Calculated properties

## amorphous In-Ga-Zn oxide (In:Ga:Zn = 5:1:6), Zn atom (bonded to 5 O; 2.93 Å from the defect) at interstitial H (charge -1; as a hydroxyl; nearest metals Zn at 2.1 Å, In at 2.4 Å, Zn at 2.5 Å, Zn at 2.6 Å and Zn at 2.9 Å)
HSE06 on r²SCAN geometries results
remark: such values missed their lab check; a learned potential made the glass; the structure isn't a minimum in HSE06; it may ionize in a larger cell; metals trap two of the electrons, and in HSE06 such forms are almost never as stable as charge +1; includes a lasting rearrangement of the glass; the sign means little, as η is near 1
quadrupole coupling C_Q of ⁶⁷Zn: -17.7 MHz